Calculated properties

Compound  Case  Method  Remark  Net Rh growth per cycle (100 °C) [atoms/nm²]
thermal ALD of Rh on Rh(111) using Rh(C2H4)2(acac) and HCOOH  doses: 10 Pa for 2 s then 100 Pa for 10 s, with 5 s purges, acac: acetylacetonate  a mean-field microkinetic model on rev-vdW-DF2 (worse than guessing on published processes)  this model missed its lab check; the model has no sink for the precursor's carbon, so any that stays limits growth; no growth of Rh, with solid C favoured; that may be false, as this functional puts deposition too far uphill  0.00